PET-OMat-S (machine-learned potential) run on orthorhombic HgSb (#61) finished: cell volume per atom = 31.9 Å³ per atom